| crystal | case | theory | remark | areal density of contacts from the film's Hf to the electrode's Rh [per nm²] | shortest length of contacts from the film's Hf to the electrode's Rh [Å] | mean length of contacts from the film's Hf to the electrode's Rh [Å] |
|---|---|---|---|---|---|---|
| metal-ferroelectric-metal stack of (001)-oriented Pca2_1 Hf₀.₅Zr₀.₅O₂ and Rh(001) electrodes at zero bias | 8 cation planes thick, ordered alloy, fcc Rh strained to fit the film, abrupt single-domain model, polarization counted from cubic fluorite, at the interface that the polarization points away from | r2SCAN+rVV10 | not checked against measurements; the electrode is strained by up to 6.2%; an electrode reconstructed | 11.4 | 3.00 | 3.35 |